DFT results

With r2SCAN, we obtain for Ge substituting for Rh at the Σ3 (111)[1-10] symmetric tilt grain boundary in CsCl-type RhAl (one solute atom per 0.61 nm²) (remark: not checked against measurements; the solute relaxes over 1 Å off that site) a minimum segregation energy over all sites, relative to a substitutional site in bulk RhAl (negative if bound) of -2.00 eV.
Calculations on CH2CHCH2(ads) → CH2CCH2(ads) + H(ads) on Si-terminated NiSi2(111), CH3-precovered at 5.2 nm⁻² (slab area 1.15 × 10⁻¹⁴ cm² per cell) with rev-vdW-DF2 (remark: not checked against measurements) yield a ΔrE for separately adsorbed species of 0.29 eV.
With HSE06, we obtain for a nearest-neighbor Al(Zn)–N(O) pair in B4 zinc oxide (charge-state-specific ground-state geometry) (remark: the pair may not be bound; not checked against measurements) a change in defect formation energy at -1.5% volumetric strain under hydrostatic deformation, charge state +1, Fermi level at the VBM of -12 meV, a change in defect formation energy at +1.5% volumetric strain under hydrostatic deformation, charge state +1, Fermi level at the VBM of 8 meV, a change in defect formation energy at -2% biaxial strain in the (001) plane for charge state +1, with the Fermi level at the VBM of 99 meV, a change in defect formation energy at +2% biaxial strain in the (001) plane for charge state +1, with the Fermi level at the VBM of -87 meV, a formation energy at -1% strain under [100] uniaxial stress relative to the unstrained crystal, charge state +1, energetically most favourable orientation, Fermi level at the valence band maximum of 31 meV and a formation energy at +1% strain under [100] uniaxial stress relative to the unstrained crystal, charge state +1, energetically most favourable orientation, Fermi level at the valence band maximum of 4 meV.
With LAK on r2SCAN geometries, we obtain for an In atom (bonded to 6 O at 2.11 to 2.33 Å) in amorphous In-Ga-Zn oxide (In:Ga:Zn = 4:1:1) (defect-free, quenched sample 5) (remark: such values missed their lab check, which had only other elements; a learned potential made the glass; the sign means little, as η is near 1) a ¹¹⁵In quadrupolar coupling constant C_Q of -90 MHz.
With r2SCAN+rVV10, we obtain for the reaction NH3 → NH2* + H* (dissociative adsorption) on clean (100) surface of TiN (slab model with a 1.16 nm² lateral cell) (remark: not checked against measurements; its electronic state is in doubt) an adsorption energy before reaction (negative if bound) of -0.93 eV, an energy of the product relative to the separated reactants of 0.03 eV and an energy of the product at the best site found, relative to the separated reactants of -0.39 eV.
With HSE06, we obtain for C on Al's site next to Mg on Al's site in alpha-Al2O3 (R-3c) (charge +2, spin 1, about C1 symmetry, nucleus: O with 2 Al at 1.85 to 1.90 Å and 1 Mg at 1.97 Å, with the most spin) an isotropic hyperfine parameter a for ¹⁷O of -25.0 MHz, an A_dip(¹⁷O) (A∥ = A_iso + 2A_dip) of -61.9 MHz, a ¹⁷O quadrupole coupling constant of -13.7 MHz, a η of 0.10, a spin-up minus spin-down electron count in the atom's Voronoi cell of 0.813 electrons and a local s-channel spin population (PAW-sphere projection) of 0.012 electrons.
With ωB97M-V/C-PCM//B3LYP-D4, we obtain for the breaking of the Si-Ge bond in a cluster model of SiGe, SiH(GeH3)(OH)-GeH3, on reaction with NH2O⁻ in the aqueous phase (explicit solvation by 3 further H2O, 1 mol dm⁻³ etchant, by an associative mechanism) (remark: this method missed its lab check) a relative Gibbs energy of the post-reaction complex (25 °C, separated reactants as zero) of -93.5 kJ/mol.
Calculations on interstitial Mo in cubic BAs (F-43m) (neutral, 1e20 defects/cm³) with PBEsol (partly with r2SCAN force constants) + T-matrix and Boltzmann transport (remark: the same calculation in r2SCAN missed its lab check; from a small supercell, whose images affect the defect strongly; the force constants are rough) yield a 200 K lattice thermal conductivity of 125 W/m·K, a 400 K lattice thermal conductivity of 74.4 W/m·K and a 600 K lattice thermal conductivity of 58.2 W/m·K.